[DFT (PBEsol)] InAu5Cu3 in Cm: DOS near EF (about ±0.4 eV) = 0.296 states/eV per atom
[DFT (PBEsol)] Mn2CoGa in F-43m, As substituting for Ga, 1 in 8 (remark: doubtful): DOS near EF (about ±0.4 eV) = 0.609 states/eV per atom, spin polarization near the Fermi level = 49.66 %, total spin magnetic moment of the cell = 18.04 Bohr magnetons, maximum local spin moment = 2.606 Bohr magnetons
[DFT (r2SCAN)] InZnTi4O2 in P-6m2, neutral antisite titanium on the indium sublattice (Ti_{In}), 32-site supercell: DOS near EF (about ±0.4 eV) = 0.590 states/eV per atom
[mBEEF] AlCrTi4N2 in P-6m2: DOS near EF (about ±0.4 eV) = 0.503 states/eV per atom, spin polarization near the Fermi level = 10.79 %, maximum local spin moment = 2.923 Bohr magnetons
[rVV10] Nb3Si2 in P4/mbm, Au substituting for Si, 1 in 12: DOS near EF (about ±0.4 eV) = 0.526 states/eV per atom
[DFT (PBEsol)] D019 Ir3W, cobalt incorporated on the tungsten sublattice (Co_{W}), 1 of 6 replaced: DOS near EF (about ±0.4 eV) = 0.619 states/eV per atom, spin polarization near the Fermi level = -10.93 %, total spin magnetic moment of the cell = 3.249 Bohr magnetons, maximum local spin moment = 2.019 Bohr magnetons
[DFT (PBEsol)] GaBaGe in P63/mmc, calcium incorporated on the barium sublattice (Ca_{Ba}) (site 2 of 2), 1 of 12 replaced: DOS near EF (about ±0.4 eV) = 0.447 states/eV per atom
[HISS] Al2V3HfC2 in P3m1: DOS near EF (about ±0.4 eV) = 0.363 states/eV per atom
[DFT (PBEsol)] Y3Ir2Pd in C2/m, Ni substituting for Pd, 1 in 4: DOS near EF (about ±0.4 eV) = 0.466 states/eV per atom
[r2SCAN+SOC] SnAu2Ba2As in P-6m2, germanium incorporated on the arsenic sublattice (Ge_{As}), 1 of 4 replaced: DOS near EF (about ±0.4 eV) = 0.530 states/eV per atom
[DFT (PBEsol)] Ti5Ge3 in Fmmm, neutral germanium vacancy (V_{Ge}) (9-fold site), 32-site supercell: DOS near EF (about ±0.4 eV) = 1.093 states/eV per atom
[DFT (PBEsol)] ZrAuGaSn in Pmmm, neutral Ga-on-Au antisite, 32-atom cell: DOS near EF (about ±0.4 eV) = 0.422 states/eV per atom
[hybrid DFT (HSE06)] SnGe13C2 in Cm, Al substituting for Ge (site 1 of 13), 1 in 39: DOS near EF (about ±0.4 eV) = 0.081 states/eV per atom
[hybrid DFT (HSE06)] NbZr2Si2 in P4/mbm, neutral zirconium vacancy (V_{Zr}), 30-site supercell: DOS near EF (about ±0.4 eV) = 0.416 states/eV per atom
[hybrid DFT (HSE06)] AlMoNbC in P63mc, neutral aluminum vacancy (V_{Al}), 32-site supercell: DOS near EF (about ±0.4 eV) = 0.335 states/eV per atom
[hybrid DFT (HSE06)] LaCe2Fe3Ge9 in Fmm2 (remark: doubtful: the average over energy may be far from the value at the Fermi level itself, and can even change the other way): DOS near EF (about ±0.4 eV) = 0.433 states/eV per atom